Computed values

MnBiSe$_2$Br, (001)-cut slab, about 13 Å thick, with In for the outermost Bi
functional: DFT-LDA
density of states within about 0.2 eV of the Fermi level: 0.318 states/eV per atom
spin polarisation near the Fermi level: 98.83 %
largest spin moment on one atom: 3.951 μB

trigonal Hf$_2$TaC$_2$N (space group No. 156), (11$\bar{2}$0) facet, 4.8 Å film
functional: HSE12s
density of states within about 0.2 eV of the Fermi level: 0.315 states/eV per atom

orthorhombic LaZnAl (space group No. 44), (100) facet, 4.6 Å film
functional: DFT (PBEsol)
density of states within about 0.2 eV of the Fermi level: 1.178 states/eV per atom

HfNb2N (space group P4/nmm), (100) surface, 9.7 Å film
functional: DFT (PBEsol)
density of states within about 0.2 eV of the Fermi level: 0.866 states/eV per atom

tetragonal Ti$_2$FePt (space group No. 123), (110) facet, 8.1 Å film
functional: DFT (PBEsol)
density of states within about 0.2 eV of the Fermi level: 0.911 states/eV per atom

La$_3$Pt$_2$NiSn$_3$, (10$\bar{1}$0)-cut slab, about 13 Å thick (on the ordered crystal's own axes)
functional: rVV10
density of states within about 0.2 eV of the Fermi level: 0.530 states/eV per atom

monoclinic NbSn$_2$S$_4$Se$_2$ (space group No. 12), 2D slab, 1 layer
functional: HSE06+D3(BJ)
density of states within about 0.2 eV of the Fermi level: 0.166 states/eV per atom

trigonal Ba$_6$Pt$_2$Au (space group No. 162)
functional: WC
density of states within about 0.2 eV of the Fermi level: 0.562 states/eV per atom

rhombohedral InGa$_4$P$_2$Sb$_3$ (space group No. 160)
functional: SG4
density of states within about 0.2 eV of the Fermi level: 0.034 states/eV per atom

SrPtIn (space group P213), (001) surface, 3.5 Å film
functional: HSE06 hybrid DFT
density of states within about 0.2 eV of the Fermi level: 0.793 states/eV per atom

YAu$_2$In, (110)-cut slab, about 7 Å thick, with Cu for the outermost Au
functional: DFT (PBEsol)
density of states within about 0.2 eV of the Fermi level: 0.575 states/eV per atom

Fe5Pt4Pd (space group P4/mmm), (110) surface, 5.7 Å film
functional: DFT (PBEsol)
density of states within about 0.2 eV of the Fermi level: 0.995 states/eV per atom
spin polarisation near the Fermi level: -55.23 %
largest spin moment on one atom: 3.197 μB

tetragonal NiAu$_2$Zn$_3$ (space group No. 123), (101) facet, 8.6 Å film
functional: r2SCAN meta-GGA
density of states within about 0.2 eV of the Fermi level: 0.300 states/eV per atom

orthorhombic MoRhP (space group No. 62), (010) facet, 7.8 Å film
functional: HSE06 hybrid DFT
density of states within about 0.2 eV of the Fermi level: 0.638 states/eV per atom

tetragonal RhPt$_2$Al$_3$ (space group No. 123), (110) facet, 6.2 Å film
functional: optB88-vdW
density of states within about 0.2 eV of the Fermi level: 0.434 states/eV per atom

tetragonal Y$_2$IrSi$_2$ (space group No. 127)
functional: HISS+SOC
density of states within about 0.2 eV of the Fermi level: 0.393 states/eV per atom

PuCoC2 (space group Amm2), (010) surface, 11.2 Å film
functional: DFT (PBEsol)
remark: doubtful
density of states within about 0.2 eV of the Fermi level: 1.813 states/eV per atom
spin polarisation near the Fermi level: 89.51 %
largest spin moment on one atom: 4.561 μB

orthorhombic Pt$_5$Ag (space group No. 65), (100) facet, 7.9 Å film
functional: DFT (PBEsol)
density of states within about 0.2 eV of the Fermi level: 1.354 states/eV per atom

rhombohedral Ni$_3$Cu$_2$ (space group No. 166), (10$\bar{1}$1) facet, 8.5 Å film
functional: DFT (PBEsol)
density of states within about 0.2 eV of the Fermi level: 1.219 states/eV per atom
spin polarisation near the Fermi level: -67.98 %
largest spin moment on one atom: 0.702 μB

orthorhombic Ti$_2$RuCoSi$_2$ (space group No. 31), (100) facet, 7.6 Å film
functional: r²SCAN+rVV10
density of states within about 0.2 eV of the Fermi level: 0.765 states/eV per atom

trigonal Nb$_2$V$_2$CN$_3$ (space group No. 156), (11$\bar{2}$0) facet, 5.8 Å film
functional: HSE06 hybrid DFT
remark: doubtful: the cells may be in different spin or electronic states, so their differences needn't come from the stated change
density of states within about 0.2 eV of the Fermi level: 0.071 states/eV per atom

orthorhombic Ti$_3$Rh (space group No. 63)
functional: HSE06 hybrid DFT
density of states within about 0.2 eV of the Fermi level: 0.419 states/eV per atom

tetragonal Ta$_2$WMo$_3$N$_4$ (space group No. 99), (110) facet, 6.4 Å film
functional: BEEF-vdW
density of states within about 0.2 eV of the Fermi level: 0.523 states/eV per atom

tetragonal Ti$_3$IrCo$_2$ (space group No. 123)
functional: HSE06 hybrid DFT
density of states within about 0.2 eV of the Fermi level: 0.420 states/eV per atom
spin polarisation near the Fermi level: 61.06 %
largest spin moment on one atom: 1.738 μB

tetragonal Mg$_4$MnPd$_5$ (space group No. 123), (110) facet, 6.4 Å film
functional: HSE12s
remark: not the ground state; doubtful
density of states within about 0.2 eV of the Fermi level: 0.439 states/eV per atom

monoclinic FeIr$_2$ (space group No. 12)
functional: DFT (PBEsol)
remark: not the ground state
density of states within about 0.2 eV of the Fermi level: 1.136 states/eV per atom
spin polarisation near the Fermi level: 13.20 %
shear modulus (Hill average): 161.3 GPa
Young's modulus (Hill average): 407.6 GPa
largest spin moment on one atom: 2.019 μB
Poisson's ratio (Hill average): 0.264

orthorhombic Au$_3$In$_4$Sb$_2$ (space group No. 71), (010) facet, 4.7 Å film
functional: DFT (PBEsol)
remark: doubtful
density of states within about 0.2 eV of the Fermi level: 0.398 states/eV per atom

tetragonal SrIrBN (space group No. 129), (100) facet, 9.4 Å film
functional: HSE06 hybrid DFT
density of states within about 0.2 eV of the Fermi level: 0.279 states/eV per atom

tetragonal Zr$_4$PtAg (space group No. 123)
functional: HSE06 hybrid DFT
density of states within about 0.2 eV of the Fermi level: 0.425 states/eV per atom

tetragonal YCu$_4$Zn$_2$ (space group No. 139), (100) facet, 15.9 Å film
functional: vdW-DF-cx
density of states within about 0.2 eV of the Fermi level: 0.406 states/eV per atom

LaAg$_2$Zn, (11$\bar{2}$0)-cut slab, about 11 Å thick (on the ordered crystal's own axes), with Au for the outermost Ag
functional: r2SCAN meta-GGA
density of states within about 0.2 eV of the Fermi level: 0.713 states/eV per atom

hexagonal Y$_3$CBi (space group No. 194), (10$\bar{1}$0) facet, 11.7 Å film
functional: DFT (PBEsol)
density of states within about 0.2 eV of the Fermi level: 0.973 states/eV per atom